Relaxed structures from a DFT study of S on P's site at the P core of the 30° Shockley partial in GaP (F-43m)

They can include metastable forms and reference structures, such as a clean host or a free molecule. Learned potentials proposed many of the starting structures, and made any amorphous part.

The defect in the dipole's cell (Ga288P287S, charge +1), relaxed in r2SCAN:
576
Lattice="20.6184 -18.908 0.9328 19.5518 18.908 -0.8187 0 0 15.4207" pbc="T T T"
P 12.016 9.049 -0.34
Ga 27.62 9.828 -0.277
P 16.537 5.897 -0.172
Ga 25.441 6.67 -0.197
P 18.741 9.034 -0.155
P 25.41 9.029 -0.202
Ga 14.266 9.827 -0.221
Ga 20.97 9.814 -0.151
P 14.286 12.191 -0.197
P 21.071 2.741 -0.066
Ga 16.607 3.542 -0.108
Ga 23.289 3.528 -0.091
P 23.223 5.887 -0.145
Ga 18.771 6.675 -0.142
P 20.969 12.176 -0.118
Ga 16.529 12.97 -0.126
Ga 23.189 12.957 -0.145
P 23.21 15.321 -0.074
Ga 21.182 0.383 0.046
P 16.59 15.331 -0.043
Ga 18.83 16.131 -0.018
P 12.476 -0.444 0.142
Ga 14.634 0.396 0.055
Ga 25.828 -2.747 0.23
Ga 12.496 -2.814 0.277
P 28.168 -6.671 0.389
Ga 10.314 -6.058 0.448
P 30.426 -3.45 0.389
Ga 30.408 -5.834 0.482
P 10.344 -3.738 0.453
P 8.068 -6.735 0.569
Ga 5.861 -2.795 0.684
Ga 32.693 -2.701 0.826
P 5.9 -0.398 0.835
Ga 3.743 0.419 0.924
P 39.641 -0.407 1.059
Ga 37.436 0.396 1.117
P 4.058 2.77 1.143
P 32.867 -0.355 1.227
Ga 6.297 3.567 1.279
P 6.392 5.914 1.31
Ga 33.163 3.603 1.441
P 33.198 5.953 1.476
Ga 8.645 6.676 1.52
P 9.213 -0.6 1.622
P 30.952 2.886 1.608
Ga 28.758 6.728 1.609
P 28.742 9.076 1.63
Ga 10.898 9.865 1.564
P 11.005 2.693 1.66
Ga 13.243 3.539 1.743
P 13.168 5.896 1.665
P 26.559 5.901 1.722
Ga 15.411 6.682 1.742
P 15.388 9.042 1.719
Ga 24.301 9.809 1.735
P 17.726 2.747 1.843
P 24.406 2.745 1.84
Ga 26.616 3.538 1.776
P 19.886 5.888 1.794
Ga 22.111 6.669 1.783
P 22.08 9.029 1.773
Ga 17.626 9.822 1.77
P 17.637 12.183 1.804
P 24.293 12.169 1.764
Ga 19.867 12.968 1.821
P 28.887 -0.392 1.883
Ga 24.536 0.386 1.937
Ga 19.952 3.53 1.851
P 19.916 15.331 1.901
Ga 22.141 16.127 1.883
P 15.652 -0.4 2.035
P 22.323 -0.405 1.974
Ga 11.312 0.357 2
Ga 17.865 0.391 1.992
P 18.009 -16.143 2.12
Ga 20.227 -15.342 2.09
P 20.233 -3.544 2.108
Ga 15.78 -2.76 2.134
Ga 22.458 -2.762 2.11
P 20.292 -12.982 2.164
Ga 15.86 -12.181 2.221
Ga 22.518 -12.192 2.177
P 15.866 -9.825 2.245
P 22.547 -9.833 2.203
Ga 24.781 -9.051 2.247
Ga 18.085 -9.043 2.203
P 18.066 -6.685 2.187
P 24.778 -6.691 2.22
Ga 20.289 -5.902 2.172
P 13.573 -3.561 2.223
P 26.973 -3.537 2.199
Ga 29.205 -2.709 2.24
Ga 30.939 0.628 2.241
Ga 13.612 -5.923 2.263
Ga 27.013 -5.897 2.29
Ga 9.189 -2.895 2.309
P 29.28 -9.859 2.395
Ga 11.417 -9.075 2.369
P 11.402 -6.722 2.396
P 31.534 -6.666 2.444
Ga 6.955 -5.963 2.509
P 6.973 -3.606 2.559
Ga 7.221 0.386 2.641
Ga 33.787 -5.909 2.653
P 33.838 -3.548 2.735
Ga 36.102 -2.777 2.826
P 2.731 -0.408 2.861
Ga 0.53 0.403 2.916
P 36.337 -0.418 3.027
Ga 34.143 0.363 3.124
P 7.511 2.706 3.131
P 34.247 2.754 3.325
Ga 32.095 6.722 3.424
Ga 9.788 3.462 3.5
Ga 29.885 3.695 3.547
P 9.78 5.844 3.469
P 29.857 6.02 3.538
P 12.018 9.048 3.516
Ga 12.023 6.673 3.569
Ga 14.263 9.832 3.636
Ga 27.631 9.833 3.575
P 14.357 2.742 3.712
P 27.727 2.756 3.697
P 16.532 5.89 3.685
P 23.23 5.889 3.709
Ga 18.767 6.673 3.714
Ga 25.447 6.68 3.655
P 18.742 9.033 3.699
P 25.416 9.039 3.652
Ga 20.971 9.817 3.704
P 14.279 12.197 3.661
P 20.979 12.18 3.736
Ga 16.522 12.972 3.734
Ga 23.203 12.966 3.709
Ga 27.802 0.373 3.827
P 21.076 2.743 3.787
Ga 16.598 3.532 3.753
Ga 23.291 3.529 3.762
P 16.574 15.333 3.822
P 23.255 15.334 3.778
Ga 18.811 16.13 3.841
P 19.004 -0.402 3.912
P 25.605 -0.406 3.904
Ga 14.481 0.39 3.934
Ga 21.212 0.386 3.892
P 21.336 -16.138 4.006
Ga 23.57 -15.335 4.026
Ga 19.115 -2.76 4.027
P 12.235 -0.419 4.044
Ga 16.901 -15.347 4.065
P 16.959 -12.983 4.133
P 23.64 -12.978 4.104
Ga 19.178 -12.193 4.1
P 19.197 -9.832 4.128
Ga 21.423 -9.047 4.127
P 21.41 -6.688 4.109
Ga 16.952 -5.907 4.117
Ga 23.641 -5.908 4.133
P 23.588 -3.551 4.061
P 16.901 -3.548 4.057
Ga 12.442 -2.776 4.139
Ga 25.817 -2.756 4.093
Ga 25.878 -12.197 4.175
P 25.917 -9.833 4.186
Ga 14.757 -9.051 4.184
P 14.737 -6.696 4.175
P 28.172 -6.666 4.244
P 30.441 -3.444 4.239
P 12.544 -9.843 4.266
Ga 28.159 -9.04 4.297
Ga 10.26 -5.905 4.314
Ga 30.414 -5.831 4.335
P 10.222 -3.51 4.326
P 8.06 -6.718 4.424
Ga 5.932 -2.795 4.536
P 6.186 -0.424 4.633
Ga 32.731 -2.732 4.669
Ga 3.938 0.397 4.749
Ga 31.009 0.625 4.722
P 39.578 -0.408 4.93
Ga 37.376 0.399 5
P 4.09 2.76 4.999
P 33.06 -0.412 5.072
Ga 6.341 3.539 5.063
P 6.396 5.902 5.163
Ga 33.184 3.609 5.276
P 33.206 5.958 5.332
P 30.988 2.87 5.425
Ga 8.644 6.672 5.356
Ga 10.896 9.867 5.416
P 10.945 2.674 5.513
P 13.154 5.879 5.523
Ga 28.753 6.736 5.489
P 28.74 9.081 5.493
Ga 13.199 3.512 5.603
Ga 26.606 3.542 5.612
P 19.888 5.887 5.647
P 26.555 5.904 5.578
Ga 15.399 6.672 5.597
Ga 22.112 6.668 5.636
P 15.384 9.035 5.572
P 22.078 9.026 5.628
Ga 17.623 9.817 5.624
Ga 24.299 9.804 5.591
P 24.288 12.162 5.624
P 29.065 -0.341 5.728
P 17.731 2.747 5.696
P 24.399 2.745 5.696
Ga 19.956 3.53 5.704
P 17.639 12.178 5.655
Ga 19.869 12.967 5.671
P 19.922 15.33 5.745
Ga 22.147 16.133 5.721
P 15.673 -0.405 5.832
P 22.301 -0.408 5.845
Ga 17.879 0.391 5.814
Ga 24.504 0.386 5.818
Ga 20.222 -15.34 5.945
P 17.998 -16.14 5.978
P 20.29 -12.98 6.019
Ga 22.518 -12.187 6.032
P 18.064 -6.684 6.048
Ga 20.288 -5.904 6.031
P 13.576 -3.567 6.045
P 20.23 -3.546 5.969
Ga 15.781 -2.764 5.973
Ga 22.453 -2.764 5.97
Ga 11.175 0.363 6.046
Ga 15.866 -12.178 6.076
P 15.867 -9.823 6.105
P 22.549 -9.828 6.057
Ga 18.086 -9.042 6.061
Ga 24.785 -9.046 6.104
P 24.786 -6.683 6.075
Ga 13.616 -5.927 6.103
Ga 27.024 -5.883 6.145
P 26.996 -3.519 6.051
Ga 29.234 -2.677 6.088
P 29.282 -9.86 6.247
Ga 11.417 -9.08 6.193
P 11.406 -6.73 6.189
P 31.531 -6.663 6.301
Ga 6.949 -5.976 6.377
Ga 9.157 -2.891 6.375
Ga 33.782 -5.906 6.518
P 6.949 -3.626 6.453
P 33.826 -3.544 6.614
P 2.763 -0.402 6.647
Ga 36.086 -2.765 6.692
Ga 0.557 0.404 6.722
Ga 7.084 0.407 6.683
P 36.268 -0.401 6.923
Ga 34.056 0.422 7.047
P 7.463 2.737 7.01
P 9.156 -0.597 7.06
P 34.236 2.786 7.191
P 9.768 5.851 7.32
Ga 32.087 6.727 7.278
Ga 9.756 3.471 7.352
Ga 29.892 3.592 7.382
P 29.872 5.951 7.384
Ga 12.013 6.673 7.42
P 12.017 9.048 7.369
Ga 27.62 9.827 7.434
P 27.709 2.772 7.542
P 16.536 5.897 7.538
Ga 25.441 6.67 7.514
P 25.41 9.028 7.509
Ga 14.263 9.827 7.489
P 14.286 12.191 7.513
Ga 27.879 0.42 7.62
P 14.374 2.743 7.559
P 21.07 2.741 7.646
Ga 16.602 3.542 7.603
Ga 23.288 3.528 7.62
P 23.223 5.886 7.566
Ga 18.769 6.675 7.568
P 18.74 9.033 7.555
Ga 20.968 9.813 7.559
P 20.967 12.174 7.592
Ga 16.528 12.971 7.584
Ga 23.188 12.955 7.564
P 23.209 15.316 7.635
P 25.666 -0.395 7.731
P 16.59 15.331 7.667
Ga 18.83 16.132 7.69
P 18.965 -0.4 7.775
Ga 14.629 0.397 7.764
Ga 21.181 0.382 7.756
P 21.34 -16.139 7.855
Ga 16.902 -15.343 7.926
Ga 23.574 -15.34 7.863
P 16.884 -3.543 7.915
P 23.597 -3.546 7.914
Ga 19.102 -2.758 7.883
Ga 25.828 -2.747 7.941
P 12.473 -0.441 7.851
P 16.96 -12.98 7.99
P 23.642 -12.982 7.951
Ga 19.18 -12.193 7.957
Ga 25.884 -12.206 8.018
P 19.201 -9.832 7.983
P 25.917 -9.839 8.041
Ga 14.746 -9.049 8.04
Ga 21.427 -9.046 7.983
P 14.722 -6.689 8.033
P 21.415 -6.687 7.964
Ga 16.941 -5.903 7.974
Ga 23.647 -5.905 7.988
Ga 12.493 -2.81 7.988
P 12.525 -9.824 8.122
Ga 28.158 -9.045 8.148
P 28.168 -6.669 8.1
P 30.426 -3.449 8.099
Ga 10.315 -6.062 8.161
Ga 30.408 -5.833 8.192
P 10.346 -3.745 8.165
P 8.068 -6.738 8.28
Ga 5.86 -2.796 8.394
Ga 32.694 -2.7 8.536
P 5.902 -0.414 8.527
Ga 3.754 0.423 8.634
P 39.64 -0.408 8.766
Ga 37.436 0.396 8.826
P 32.868 -0.355 8.937
P 4.056 2.771 8.864
Ga 6.319 3.546 8.922
P 6.385 5.904 9.03
Ga 33.163 3.603 9.15
P 33.199 5.953 9.186
Ga 8.638 6.67 9.207
P 9.219 -0.605 9.322
P 10.985 2.699 9.34
P 30.952 2.886 9.318
Ga 28.758 6.728 9.32
P 28.742 9.075 9.341
Ga 10.896 9.864 9.27
Ga 13.216 3.535 9.445
P 13.164 5.895 9.371
P 26.559 5.901 9.433
P 15.387 9.041 9.429
Ga 24.3 9.808 9.445
Ga 26.615 3.538 9.487
P 19.885 5.888 9.504
Ga 15.406 6.681 9.451
Ga 22.11 6.669 9.494
P 22.079 9.028 9.483
Ga 17.624 9.821 9.48
P 17.636 12.182 9.514
P 24.293 12.167 9.474
Ga 19.866 12.966 9.53
P 28.887 -0.392 9.593
Ga 24.536 0.386 9.648
P 17.723 2.747 9.554
P 24.406 2.745 9.55
Ga 19.95 3.529 9.562
P 19.914 15.329 9.611
Ga 22.138 16.123 9.589
P 15.651 -0.399 9.744
P 22.323 -0.405 9.684
Ga 11.307 0.375 9.704
Ga 17.864 0.392 9.703
P 18.009 -16.143 9.83
Ga 20.228 -15.342 9.796
P 20.233 -3.545 9.818
Ga 15.779 -2.759 9.844
Ga 22.458 -2.762 9.82
P 20.294 -12.983 9.874
Ga 15.861 -12.182 9.931
Ga 22.522 -12.195 9.883
P 22.548 -9.835 9.913
Ga 18.085 -9.044 9.913
P 18.066 -6.685 9.897
P 24.779 -6.694 9.932
Ga 20.289 -5.903 9.882
P 13.572 -3.56 9.932
P 26.973 -3.538 9.91
Ga 29.205 -2.71 9.95
P 15.866 -9.825 9.955
Ga 24.784 -9.056 9.958
Ga 13.611 -5.922 9.974
Ga 27.014 -5.897 10.001
Ga 9.19 -2.895 10.017
Ga 30.94 0.628 9.951
P 29.28 -9.861 10.104
Ga 11.417 -9.076 10.081
P 11.403 -6.724 10.109
P 31.533 -6.666 10.154
Ga 6.955 -5.965 10.22
P 6.973 -3.609 10.268
Ga 7.222 0.383 10.32
Ga 33.786 -5.909 10.363
P 33.838 -3.548 10.445
Ga 36.102 -2.777 10.536
P 2.723 -0.413 10.562
Ga 0.525 0.401 10.624
P 36.337 -0.418 10.736
Ga 34.143 0.363 10.835
P 7.507 2.702 10.845
P 34.247 2.754 11.036
Ga 32.095 6.721 11.134
Ga 9.78 3.462 11.184
P 9.778 5.843 11.167
P 29.857 6.019 11.249
P 12.017 9.046 11.224
Ga 29.886 3.695 11.258
Ga 12.021 6.672 11.272
Ga 14.261 9.831 11.345
Ga 27.631 9.832 11.286
P 14.349 2.742 11.415
P 27.727 2.756 11.407
P 16.529 5.89 11.394
P 23.23 5.89 11.419
Ga 18.765 6.672 11.424
Ga 25.447 6.68 11.366
P 18.741 9.032 11.409
P 25.416 9.039 11.363
Ga 20.971 9.816 11.415
P 14.278 12.196 11.371
P 20.978 12.179 11.446
Ga 16.521 12.971 11.444
Ga 23.202 12.964 11.418
Ga 27.802 0.373 11.537
P 21.075 2.743 11.497
Ga 16.592 3.531 11.462
Ga 23.291 3.529 11.472
P 16.573 15.332 11.532
P 23.251 15.333 11.487
P 19.004 -0.402 11.622
P 25.605 -0.406 11.615
Ga 14.48 0.391 11.643
Ga 21.212 0.386 11.602
Ga 18.81 16.128 11.551
P 21.326 -16.14 11.72
Ga 23.556 -15.337 11.72
Ga 19.115 -2.76 11.737
P 12.233 -0.418 11.747
Ga 16.901 -15.348 11.774
P 16.959 -12.983 11.843
P 23.637 -12.981 11.817
Ga 19.178 -12.193 11.809
P 19.196 -9.832 11.838
Ga 21.423 -9.047 11.836
P 21.409 -6.688 11.819
Ga 16.953 -5.907 11.827
Ga 23.641 -5.909 11.843
P 23.588 -3.551 11.771
P 16.901 -3.548 11.767
Ga 12.442 -2.775 11.848
Ga 25.817 -2.756 11.804
Ga 25.878 -12.206 11.878
P 25.917 -9.841 11.903
Ga 14.757 -9.052 11.894
P 14.737 -6.696 11.885
P 30.44 -3.446 11.95
P 12.545 -9.843 11.977
Ga 28.159 -9.045 12.004
P 28.171 -6.669 11.955
Ga 10.26 -5.904 12.025
Ga 30.413 -5.832 12.045
P 10.221 -3.507 12.036
P 8.06 -6.718 12.135
Ga 5.929 -2.803 12.241
P 6.17 -0.419 12.317
Ga 32.73 -2.733 12.379
Ga 31.009 0.624 12.432
Ga 3.916 0.383 12.452
P 39.576 -0.409 12.64
Ga 37.374 0.398 12.711
P 4.062 2.746 12.713
Ga 6.283 3.537 12.695
P 33.06 -0.413 12.783
P 6.398 5.884 12.886
Ga 33.184 3.609 12.986
P 33.206 5.957 13.043
Ga 8.646 6.665 13.049
P 30.988 2.87 13.136
Ga 10.896 9.863 13.124
P 10.936 2.667 13.212
P 13.152 5.878 13.231
Ga 28.753 6.736 13.2
P 28.74 9.081 13.204
Ga 13.206 3.513 13.313
Ga 26.607 3.542 13.323
P 26.555 5.904 13.288
Ga 15.401 6.671 13.306
Ga 22.112 6.668 13.346
P 15.384 9.034 13.282
P 22.079 9.027 13.338
Ga 17.623 9.816 13.334
Ga 24.3 9.805 13.301
P 24.288 12.164 13.335
P 29.065 -0.342 13.439
P 17.731 2.747 13.404
P 24.399 2.745 13.406
Ga 19.956 3.53 13.414
P 19.888 5.888 13.357
P 17.638 12.178 13.365
Ga 19.869 12.966 13.381
Ga 22.144 16.128 13.432
P 15.673 -0.405 13.541
Ga 17.88 0.391 13.524
Ga 24.504 0.386 13.528
P 19.92 15.329 13.456
P 22.301 -0.408 13.555
P 17.995 -16.141 13.69
Ga 20.217 -15.34 13.656
P 20.287 -12.98 13.73
Ga 22.513 -12.185 13.739
Ga 20.287 -5.904 13.741
P 20.23 -3.546 13.679
Ga 15.782 -2.764 13.683
Ga 22.453 -2.763 13.679
Ga 15.866 -12.179 13.786
P 15.867 -9.823 13.815
P 22.547 -9.827 13.768
Ga 18.086 -9.043 13.771
Ga 24.783 -9.045 13.813
P 18.064 -6.685 13.758
P 24.785 -6.683 13.786
Ga 13.617 -5.927 13.813
P 13.576 -3.567 13.754
P 26.995 -3.52 13.762
Ga 29.234 -2.678 13.798
Ga 11.193 0.36 13.752
Ga 11.417 -9.079 13.904
P 11.406 -6.729 13.9
Ga 27.024 -5.885 13.854
P 29.28 -9.867 13.958
P 31.53 -6.667 14.012
Ga 6.95 -5.974 14.087
Ga 9.157 -2.884 14.081
Ga 33.781 -5.908 14.228
P 6.95 -3.619 14.162
P 33.825 -3.545 14.324
Ga 36.085 -2.766 14.403
P 2.757 -0.406 14.358
Ga 7.059 0.322 14.378
Ga 0.551 0.402 14.433
P 36.267 -0.402 14.634
S 7.449 2.727 14.713
P 9.162 -0.575 14.78
Ga 34.056 0.421 14.758
P 34.235 2.786 14.902
P 9.763 5.869 15.035
Ga 32.087 6.726 14.988
Ga 9.907 3.521 15.097
Ga 29.893 3.592 15.092
P 29.872 5.951 15.095
Ga 12.03 6.677 15.133
Ga 27.879 0.419 15.33
P 14.377 2.742 15.269
P 27.709 2.772 15.252
P 25.666 -0.394 15.441
P 18.966 -0.401 15.485
P 21.334 -16.14 15.567
Ga 16.9 -15.344 15.638
Ga 23.561 -15.331 15.576
P 16.885 -3.543 15.625
P 23.597 -3.544 15.624
Ga 19.103 -2.758 15.593
P 16.959 -12.98 15.701
P 23.636 -12.977 15.662
Ga 19.178 -12.192 15.668
Ga 25.873 -12.203 15.728
P 19.199 -9.831 15.694
Ga 21.425 -9.045 15.693
P 14.722 -6.69 15.743
P 21.415 -6.686 15.674
Ga 16.941 -5.904 15.684
Ga 23.646 -5.903 15.697
P 12.525 -9.824 15.832
P 25.915 -9.839 15.75
Ga 14.746 -9.049 15.75
Ga 28.158 -9.047 15.859
